We ran PBEsol on InGa3SbAs3 (P1, #1) and found that its cell volume per atom is 25.4 Å^3/atom.
When ZrPt2Ge3 (I4/mmm, #139) is calculated with r2SCAN, the near-Fermi-level density of states (DOS, window half-width ≈ 0.4 eV) is 0.352 states/eV per atom.
When Fe9Se8 (Fm-3m, #225) is calculated with PBEsol (remark: doubtful), the ΔE_f is -0.22 eV/atom.
When LiYPo2 (R-3m, #166) is calculated with r2SCANh, the calculated smallest valence-to-conduction band gap at the same k-point is 2.713 eV.
We ran PET-MAD-S 1.6 (machine-learned potential) on HfZr3Ti3Mg (P3m1, #156) and found that its Hill-averaged shear modulus G_H is 24.06 GPa, its Young's modulus E in the Hill approximation is 65.69 GPa, its elastic constant C11 is 113.7 GPa, its elastic constant C12 is 76.25 GPa, its elastic constant C13 is 51.41 GPa and its elastic constant C33 is 144.6 GPa.
When Y6ScAlN8 (P2/m, #10) is calculated with SevenNet-l3i5 (machine-learned potential), the wavenumber of the lowest-lying optical phonon at the Brillouin zone centre (negative if imaginary) is -78.79 cm⁻¹.
When LiH4PCO3 (P21/c) (+2.4% uniaxial strain along [010], other dimensions held) is calculated with r2SCANh, the calculated smallest valence-to-conduction band gap at the same k-point is 7.471 eV.
When Ti2Ta3Si4 (P21/c, #14) (in the Hf2Ta3Si4 lattice) is calculated with r2SCAN, the near-Fermi-level density of states (DOS, window half-width ≈ 0.4 eV) is 0.425 states/eV per atom.
We ran PBEsol on Ag2HgPbS2Te2 (Aem2, #39) and found that its cell volume per atom is 28.8 Å^3/atom.
When YNi2Cd (P63/mmc, #194) is calculated with PET-OMat-S (machine-learned potential), the elastic constant C44 is 37.88 GPa, the polycrystalline Poisson's ratio ν (Hill average) is 0.349, the polycrystalline longitudinal sound velocity is 4.271 km/s, the transverse wave speed c_T in a polycrystalline solid is 2.056 km/s and the Debye temperature from elastic constants is 264.3 K.
We ran HSE06 on ZrSeTe (I212121) and found that its cell volume per atom is 38.9 Å^3/atom.
We ran SevenNet-l3i5 (machine-learned potential) on P4Te3 (R-3m, #166) (remark: doubtful: it relaxed to a cell whose proportions differ from the given one's by over 8%) and found that its ΔE_f is 0.21 eV/atom.